DFT results

amorphous In-Ga-Zn oxide (In:Ga:Zn = 1:3:6), O atom (bonded to 1 In, 1 Ga and 1 Zn; to 1 In, 1 Ga and 2 Zn without the defect; 2.54 Å from the defect) at an O vacancy (charge 0; the missing O was bonded to 1 Ga and 3 Zn; nearest metals Zn at 1.5 Å, Zn at 1.6 Å, Zn at 1.9 Å, Ga at 2.6 Å and Zn at 3.1 Å) / LAK on r²SCAN geometries (remark: such values missed their lab check; a learned potential made the glass; includes a lasting rearrangement of the glass) / ¹⁷O quadrupolar coupling constant C_Q: 4.52 MHz
a-In–Ga–Zn–O with cation ratio In:Ga:Zn = 1:3:2, O atom (bonded to 1 Ga and 2 Zn at 1.82 to 2.05 Å), defect-free, quenched sample 3 / r²SCAN (remark: such values missed their lab check; a learned potential made the glass) / ¹⁷O quadrupolar coupling constant C_Q: 4.56 MHz / quadrupolar asymmetry: 0.55
a-In–Ga–Zn–O with cation ratio In:Ga:Zn = 2:1:1, O atom (bonded to 3 In and 1 Zn; to 2 In and 1 Zn without the defect; 2.78 Å from the defect) at interstitial H (charge -1; as H on metal; nearest metals Zn at 1.7 Å, In at 1.9 Å, In at 2.6 Å, Zn at 2.7 Å and In at 3.0 Å) / r²SCAN (remark: such values missed their lab check; a learned potential made the glass; usually not the lowest form at this charge) / ¹⁷O quadrupolar coupling constant C_Q: 3.52 MHz / quadrupolar asymmetry: 0.24
a-InGaZnO4 obtained at a quenching rate of 3 K ps⁻¹, O atom (bonded to 1 In and 2 Ga; 3.27 Å from the defect) at an O vacancy (charge 0; the missing O was bonded to 1 In, 1 Ga and 2 Zn; nearest metals Zn at 1.7 Å, Ga at 1.8 Å, Zn at 2.3 Å, In at 2.4 Å and Zn at 2.9 Å) / HSE06 on r²SCAN geometries (remark: such values missed their lab check; a learned potential made the glass) / ¹⁷O quadrupolar coupling constant C_Q: 4.36 MHz
amorphous Ga-Zn-O with Ga:Zn = 5:1, O atom (bonded to 2 Ga and 1 Zn; 3.11 Å from the defect) at an O vacancy (charge +2; the missing O was bonded to 3 Ga and 1 Zn; nearest metals Ga at 2.1 Å, Ga at 2.3 Å, Ga at 2.8 Å, Zn at 2.9 Å and Ga at 3.1 Å) / HSE06 on r²SCAN geometries (remark: such values missed their lab check; a learned potential made the glass; includes a lasting rearrangement of the glass; the sign means little, as η is near 1) / ¹⁷O quadrupolar coupling constant C_Q: -6.29 MHz
a-In–Ga–Zn–O with cation ratio In:Ga:Zn = 3:1:1, O atom (bonded to 4 In; 3.87 Å from the defect) at an O vacancy (charge 0; the missing O was bonded to 2 In, 1 Ga and 1 Zn; nearest metals In at 1.4 Å, Ga at 1.7 Å, Zn at 2.5 Å, In at 2.5 Å and In at 3.7 Å) / LAK on r²SCAN geometries (remark: such values missed their lab check; a learned potential made the glass) / ¹⁷O quadrupolar coupling constant C_Q: 1.73 MHz
amorphous form of Ga2O3, O atom (bonded to 3 Ga; 3.01 Å from the defect) at interstitial H (charge -1; as a hydroxyl; nearest metals Ga at 2.5 Å, Ga at 2.6 Å, Ga at 2.6 Å, Ga at 2.7 Å and Ga at 3.0 Å) / r²SCAN (remark: such values missed their lab check; a learned potential made the glass; metals trap two of the electrons, and in HSE06 such forms are almost never as stable as charge +1) / ¹⁷O quadrupolar coupling constant C_Q: 6.94 MHz / quadrupolar asymmetry: 0.39
a-In–Ga–Zn–O with cation ratio In:Ga:Zn = 4:1:1, O atom (bonded to 3 In and 1 Zn; 3.97 Å from the defect) at an O vacancy holding two H (charge +2; as one H on metal and a hydroxyl; the missing O was bonded to 2 In, 1 Ga and 1 Zn; nearest metals In at 1.6 Å, Ga at 2.4 Å, In at 2.5 Å, Zn at 2.8 Å and In at 3.7 Å) / LAK on r²SCAN geometries (remark: such values missed their lab check; a learned potential made the glass; the sign means little, as η is near 1) / ¹⁷O quadrupolar coupling constant C_Q: 2.93 MHz
a-In–Ga–Zn–O with cation ratio In:Ga:Zn = 1:1:4, O atom (bonded to 2 Ga and 2 Zn; to 2 Ga and 1 Zn without the defect; 2.80 Å from the defect) at an O vacancy holding one H (charge -1; as H on metal; the missing O was bonded to 1 In, 1 Ga and 2 Zn; nearest metals Zn at 1.6 Å, In at 1.6 Å, Zn at 2.1 Å, Zn at 2.4 Å and Ga at 2.9 Å) / HSE06 on r²SCAN geometries (remark: such values missed their lab check; a learned potential made the glass; it may ionize in a larger cell; metals trap two of the electrons, and in HSE06 such forms are almost never as stable as charge +1) / ¹⁷O quadrupolar coupling constant C_Q: 3.39 MHz
amorphous form of In2O3, O atom (bonded to 3 In; to 4 In without the defect; 3.28 Å from the defect) at an O vacancy (charge 0; the missing O was bonded to 4 In; nearest metals In at 1.8 Å, In at 2.0 Å, In at 2.6 Å, In at 3.0 Å and In at 3.7 Å) / r²SCAN (remark: such values missed their lab check; a learned potential made the glass; it may ionize in a larger cell) / ¹⁷O quadrupolar coupling constant C_Q: 4.09 MHz / quadrupolar asymmetry: 0.15
a-In–Ga–Zn–O with cation ratio In:Ga:Zn = 2:2:1, O atom (bonded to 2 In and 1 Ga; 3.06 Å from the defect) at interstitial H (charge -1; as a hydroxyl; nearest metals Ga at 2.5 Å, In at 2.7 Å, Ga at 3.2 Å, In at 3.2 Å and Ga at 3.5 Å) / LAK on r²SCAN geometries (remark: such values missed their lab check; a learned potential made the glass; it may ionize in a larger cell; metals trap two of the electrons, and in HSE06 such forms are almost never as stable as charge +1; includes a lasting rearrangement of the glass) / ¹⁷O quadrupolar coupling constant C_Q: 4.70 MHz
a-In–Ga–Zn–O with cation ratio In:Ga:Zn = 3:2:1, O atom (bonded to 1 In, 1 Ga and 1 Zn; 3.78 Å from the defect) at an O vacancy (charge 0; the missing O was bonded to 2 In and 1 Zn; nearest metals In at 1.6 Å, In at 2.3 Å, Ga at 2.8 Å, Zn at 2.9 Å and Ga at 3.4 Å) / r²SCAN (remark: such values missed their lab check; a learned potential made the glass) / ¹⁷O quadrupolar coupling constant C_Q: -3.49 MHz / quadrupolar asymmetry: 0.59
a-In–Ga–Zn–O with cation ratio In:Ga:Zn = 4:2:3, O atom (bonded to 3 In and 1 Zn; 3.41 Å from the defect) at an O vacancy (charge +2; the missing O was bonded to 2 In, 1 Ga and 1 Zn; nearest metals Zn at 2.0 Å, In at 2.3 Å, In at 2.4 Å, Ga at 2.5 Å and Ga at 2.7 Å) / r²SCAN (remark: such values missed their lab check; a learned potential made the glass) / ¹⁷O quadrupolar coupling constant C_Q: 4.06 MHz / quadrupolar asymmetry: 0.65
amorphous In-Ga-O with In:Ga = 1:2, O atom (bonded to 2 In and 1 Ga at 1.93 to 2.15 Å), defect-free, quenched sample 1 / r²SCAN (remark: such values missed their lab check; a learned potential made the glass) / ¹⁷O quadrupolar coupling constant C_Q: -2.98 MHz / quadrupolar asymmetry: 0.52
a-In–Ga–Zn–O with cation ratio In:Ga:Zn = 1:2:1, O atom (bonded to 1 In, 2 Ga and 1 Zn; 2.55 Å from the defect) at an O vacancy holding two H (charge 0; as two H on metals; the missing O was bonded to 3 In; nearest metals In at 2.1 Å, In at 2.1 Å, In at 2.1 Å, Ga at 3.2 Å and Zn at 3.7 Å) / HSE06 on r²SCAN geometries (remark: such values missed their lab check; a learned potential made the glass; the sign means little, as η is near 1) / ¹⁷O quadrupolar coupling constant C_Q: -3.04 MHz
a-In–Ga–Zn–O with cation ratio In:Ga:Zn = 5:1:3, O atom (bonded to 2 In and 3 Zn; 2.96 Å from the defect) at an O vacancy holding one H (charge +1; as H on metal; the missing O was bonded to 3 In and 1 Zn; nearest metals In at 2.0 Å, In at 2.4 Å, In at 2.5 Å, Zn at 2.9 Å and In at 3.4 Å) / LAK on r²SCAN geometries (remark: such values missed their lab check; a learned potential made the glass; the structure isn't a minimum in HSE06) / ¹⁷O quadrupolar coupling constant C_Q: -1.64 MHz
amorphous In-Zn-O with In:Zn = 1:5, O atom (bonded to 1 In and 3 Zn; 3.20 Å from the defect) at interstitial H (charge -1; as H on metal; nearest metals Zn at 1.6 Å, Zn at 1.7 Å, Zn at 2.4 Å, Zn at 2.6 Å and Zn at 3.1 Å) / r²SCAN (remark: such values missed their lab check; a learned potential made the glass; usually not the lowest form at this charge) / ¹⁷O quadrupolar coupling constant C_Q: -2.32 MHz / quadrupolar asymmetry: 0.45
amorphous In-Ga-O with In:Ga = 1:1, O atom (bonded to 3 In and 1 Ga at 1.92 to 2.28 Å), defect-free, quenched sample 1 / r²SCAN (remark: such values missed their lab check; a learned potential made the glass) / ¹⁷O quadrupolar coupling constant C_Q: 4.00 MHz / quadrupolar asymmetry: 0.75
amorphous Ga-Zn-O with Ga:Zn = 1:5, O atom (bonded to 1 Ga and 2 Zn; 2.40 Å from the defect) at interstitial H (charge -1; as a hydroxyl; nearest metals Zn at 2.4 Å, Zn at 2.4 Å, Zn at 2.4 Å, Ga at 2.9 Å and Zn at 2.9 Å) / HSE06 on r²SCAN geometries (remark: such values missed their lab check; a learned potential made the glass; metals trap two of the electrons, and in HSE06 such forms are almost never as stable as charge +1) / ¹⁷O quadrupolar coupling constant C_Q: 4.91 MHz
amorphous Ga-Zn-O with Ga:Zn = 2:1, O atom (bonded to 3 Ga and 1 Zn; 3.91 Å from the defect) at interstitial H (charge -1; as a hydroxyl; nearest metals Zn at 2.4 Å, Zn at 2.5 Å, Zn at 2.6 Å, Zn at 2.8 Å and Ga at 2.8 Å) / LAK on r²SCAN geometries (remark: such values missed their lab check; a learned potential made the glass; metals trap two of the electrons, and in HSE06 such forms are almost never as stable as charge +1; includes a lasting rearrangement of the glass) / ¹⁷O quadrupolar coupling constant C_Q: -3.23 MHz
amorphous In-Zn-O with In:Zn = 1:1, O atom (bonded to 2 In and 2 Zn; 2.64 Å from the defect) at an O vacancy holding two H (charge 0; as two H on metals; the missing O was bonded to 3 In and 1 Zn; nearest metals Zn at 1.9 Å, In at 2.1 Å, In at 2.2 Å, In at 2.7 Å and Zn at 3.2 Å) / LAK on r²SCAN geometries (remark: such values missed their lab check; a learned potential made the glass) / ¹⁷O quadrupolar coupling constant C_Q: 1.99 MHz
a-In–Ga–Zn–O with cation ratio In:Ga:Zn = 2:1:2, O atom (bonded to 1 In and 2 Zn; 3.56 Å from the defect) at an O vacancy (charge 0; the missing O was bonded to 2 In and 2 Zn; nearest metals In at 2.0 Å, In at 2.2 Å, Zn at 2.6 Å, Zn at 3.1 Å and In at 3.7 Å) / HSE06 on r²SCAN geometries (remark: such values missed their lab check; a learned potential made the glass; it may ionize in a larger cell) / ¹⁷O quadrupolar coupling constant C_Q: 4.42 MHz
a-In–Ga–Zn–O with cation ratio In:Ga:Zn = 5:1:6, O atom (bonded to 4 Zn; 2.89 Å from the defect) at interstitial H (charge -1; as H on metal; nearest metals Zn at 1.7 Å, In at 2.0 Å, In at 2.8 Å, In at 3.0 Å and Zn at 3.1 Å) / r²SCAN (remark: such values missed their lab check; a learned potential made the glass; usually not the lowest form at this charge; the sign means little, as η is near 1) / ¹⁷O quadrupolar coupling constant C_Q: -0.64 MHz / quadrupolar asymmetry: 0.95
a-In–Ga–Zn–O with cation ratio In:Ga:Zn = 10:1:1, O atom (bonded to 4 In at 2.19 to 2.25 Å), defect-free, quenched sample 4 / r²SCAN with semicore states (remark: such values missed their lab check; a learned potential made the glass) / ¹⁷O quadrupolar coupling constant C_Q: -1.91 MHz